Calculated properties

HSE06 predicts that interstitial Ni in wurtzite GaN [P63mc] (charge +2, spin 1, about C3v symmetry, nucleus: Ni with 6 N at 2.08 to 2.33 Å and 6 Ga at 2.29 to 2.63 Å, part of the defect and with the most spin) (remark: transition-metal guests' couplings missed their lab check; much of the isotropic part may be the PAW potential's error; the orbital term is left out, and may be large) has an A_iso(⁶¹Ni) of 64.3 MHz.
PBEsol on HSE06 geometries predicts that Ni_i in monoclinic hafnium dioxide (charge -1, spin 1/2, about C1 symmetry, nucleus: Ni with 3 O at 1.94 to 2.14 Å and 5 Hf at 2.56 to 2.71 Å, part of the defect and with the most spin) (remark: transition-metal guests' couplings missed their lab check; this charge is never the stable one; much of the isotropic part may be the PAW potential's error; the orbital term is left out, and may be large) has an A_iso(⁶¹Ni) of -242 MHz.
PBEsol on HSE06 geometries predicts that Ni_Si in elemental silicon-I (charge +1, spin 1/2, about C3v symmetry, nucleus: Ni with 4 Si at 2.28 to 2.29 Å, part of the defect and with the most spin) (remark: transition-metal guests' couplings missed their lab check; sensitive to the k-mesh; much of the isotropic part may be the PAW potential's error; rough, as it's sensitive to the k-mesh; the orbital term is left out, and may be large) has an A_iso(⁶¹Ni) of -0.64 MHz.